Simulation summary

When column-ordered wurtzite AlN with dopants occupying complete c-axis columns (Mg on 12.5% and Zr on 12.5% of all cation sites) (stress-free, Al36Mg6Zr6N48 cell) is calculated with PBEsol (remark: the same calculation in r2SCAN+rVV10 missed its lab check), the k_t² is 12.5 %.
We ran LDA on wurtzite GaN alloyed with Mg and Si at 16.7% and 16.7% of the cation sites, respectively ((0001) film at -2% biaxial strain, one quasi-random Ga32Mg8Si8N48 cell) (remark: not checked against measurements) and found that its k_t² is 1.3 %.
When wurtzite-structure Al0.67Sc0.33N with 4.17% of its cation sites occupied by La (stress-free, one quasi-random Al30Sc16La2N48 cell) is calculated with LDA (remark: the same calculation in r2SCAN+rVV10 missed its lab check), the k_t² is 23.1 %.
We ran r2SCAN on wurtzite-structure Al0.67Sc0.33N with 16.7% of its cation sites occupied by Ga ((0001) film at +2% biaxial strain, one quasi-random Al24Sc16Ga8N48 cell) (remark: the same calculation in r2SCAN+rVV10 missed its lab check) and found that its k_t² is 27.2 %.
We ran r2SCAN on wurtzite AlN with O on 6.25% of the anion sites and compensating vacancies on 2.08% of the cation sites ((0001) film at -3% biaxial strain, Al47N45O3 cell) (remark: the same calculation in r2SCAN+rVV10 missed its lab check) and found that its k_t² is 2.6 %.
When wurtzite-structure Ga0.75Sc0.25N with 12.5% of its cation sites occupied by La (stress-free, one quasi-random Ga30Sc12La6N48 cell) is calculated with r2SCAN (remark: not checked against measurements), the k_t² is 9.5 %.
When wurtzite-structure AlN with 8.33% of its cation sites occupied by Y ((0001) film at -3% biaxial strain, one quasi-random Al44Y4N48 cell) is calculated with PBEsol (remark: the same calculation in r2SCAN+rVV10 missed its lab check), the k_t² is 4.0 %.
When wurtzite-structure Al0.67Sc0.33N with 8.33% of its cation sites occupied by Ga ((0001) film at -1% biaxial strain, one quasi-random Al28Sc16Ga4N48 cell) is calculated with PBEsol (remark: the same calculation in r2SCAN+rVV10 missed its lab check), the k_t² is 15.8 %.